Computed values

| compound | system | theory | remark | result |
|---|---|---|---|---|
| a-Ga-Zn-O (cation ratio Ga:Zn = 2:1) | O atom (bonded to 3 Ga; 2.53 Å from the defect) at interstitial H (charge -1; as a hydroxyl; nearest metals Ga at 2.4 Å, Ga at 2.4 Å, Ga at 2.7 Å, Zn at 2.8 Å and Ga at 3.1 Å) | LAK on r²SCAN geometries | such values missed their lab check; a learned potential made the glass; metals trap two of the electrons; includes a lasting rearrangement of the glass | ¹⁷O quadrupolar coupling constant C_Q 5.40 MHz |
| a-In-Zn-O (cation ratio In:Zn = 2:1) | In atom (bonded to 6 O; 2.53 Å from the defect) at interstitial H (charge -1; as a hydroxyl; nearest metals In at 2.2 Å, In at 2.5 Å, Zn at 2.5 Å, In at 2.9 Å and Zn at 3.2 Å) | LAK on r²SCAN geometries | such values missed their lab check, which had only other elements; a learned potential made the glass; it may ionize in a larger cell; metals trap two of the electrons, and in HSE06 such forms are almost never as stable as charge +1 | ¹¹⁵In NQCC (C_Q) 157 MHz |
| O vacancy in amorphous In–Ga–Zn–O with a cation ratio In:Ga:Zn of 2:1:2 | S1 (161-atom structural model) | HSE06 (relaxed in HSE06) + transition-state theory with r²SCAN prefactors | a learned potential made the glass; not checked against measurements; corrected for the glass's own relaxation | diffusion activation energy of the defect (charge state +2, 100–400 °C) 1.52 eV; log10 of the pre-exponential factor of the diffusion coefficient in cm²/s, q = +2, from 100 to 400 °C -0.1 |
| amorphous In-Ga-Zn-O (In:Ga:Zn = 1:1:4) | Zn atom (bonded to 4 O; 3.40 Å from the defect) at an O vacancy (charge +2; the missing O was bonded to 1 In and 2 Zn; nearest metals Zn at 1.9 Å, Zn at 2.2 Å, Zn at 2.6 Å, In at 3.0 Å and In at 3.4 Å) | LAK on r²SCAN geometries | such values missed their lab check; a learned potential made the glass; the sign means little, as η is near 1 | C_Q(⁶⁷Zn) -16.2 MHz |